Computed values

[DFT (PBEsol)] PrCu9Cd2 (P4/mbm): spin polarisation near the Fermi level = 54.78 %, largest spin moment on one atom = 2.050 μB
[DFT (PBEsol)] Mn2Fe3Pt2Ni3 (P4mm), (110) surface plane, film thickness 3.7 Å (remark: not the ground state; doubtful): spin polarisation near the Fermi level = -41.55 %
[DFT (r2SCAN)] Ca2Ru3O8 (C2/m), (110) surface, 9.9 Å film (remark: doubtful): spin polarisation near the Fermi level = -67.73 %
[DFT (r2SCAN)] RuCu3O6 (R-3), Mn_Ru (site 1 of 2), sublattice concentration 1/4: spin polarisation near the Fermi level = -18.66 %, net spin moment of the cell = 4.981 μB, largest spin moment on one atom = 2.547 μB